Calculated properties

According to r2SCAN molecular dynamics, a recoiling Hf atom in HfO2 (monoclinic baddeleyite structure, axes a < b < c, β = 99°, bonded to 7 O, 192-atom cell at 0 K, kicked about 3° off the line of one of its bonds, away from that neighbour, 16° from pointing at a bonded neighbour, 68° from the c axis, on a line that passes 0.6 Å from the O atom 2.1 Å ahead, one trajectory after a recoil of 61.6 eV) has a potential energy over the perfect crystal's (at 8.2 fs) of 5.74 eV, a potential energy over the perfect crystal's (at 12.42 fs) of 11.22 eV, a potential energy over the perfect crystal's (at 18.38 fs) of 16.66 eV, a potential energy over the perfect crystal's (at 27.21 fs) of 25.18 eV, a potential energy over the perfect crystal's (at 42.11 fs) of 30.31 eV and a potential energy over the perfect crystal's (at 61.87 fs) of 31.89 eV.
According to PBEsol on r2SCAN geometries, a recoiling Ga atom in GaN (P63mc) (wurtzite structure, bonded to 4 N, 192-atom cell at 0 K, kicked along [0.91 -0.22 -0.69 -1], 48° from pointing at a bonded neighbour, on a line that passes 0.9 Å from the N atom 4.5 Å ahead, one trajectory after a recoil of 29.7 eV) (remark: not checked against measurements) has a potential energy over the perfect crystal's (at the trajectory's highest frame) of 21.52 eV.
At the r2SCAN molecular dynamics level, a recoiling Ga atom in indium gallium arsenide InGaAs2 (CuAu-ordered zinc blende structure, bonded to 4 As, 144-atom cell at 0 K, kicked about 3° off [001], 55° from pointing at a bonded neighbour, on a line that passes 1.9 Å from the As atom 4.6 Å ahead, one trajectory after a recoil of 14.3 eV) shows a potential energy over the perfect crystal's (at 6.6 fs) of 0.65 eV, a potential energy over the perfect crystal's (at 8.43 fs) of 1.01 eV, a potential energy over the perfect crystal's (at 12.17 fs) of 1.84 eV, a potential energy over the perfect crystal's (at 18.04 fs) of 3.02 eV, a potential energy over the perfect crystal's (at 26.37 fs) of 3.89 eV and a potential energy over the perfect crystal's (at 39.6 fs) of 4.35 eV.
At the HSE06 on r2SCAN geometries level, a recoiling Si atom in silicon carbide (P63mc) (4H polytype, on one of the polytype's inequivalent sites, bonded to 4 C, 192-atom cell at 0 K, kicked about 3° off [0001], 3° from pointing at a bonded neighbour, on a line that passes 0.1 Å from the C atom 1.9 Å ahead, one trajectory after a recoil of 61.6 eV) (remark: not checked against measurements) shows a potential energy over the perfect crystal's (at the trajectory's highest frame) of 47.23 eV.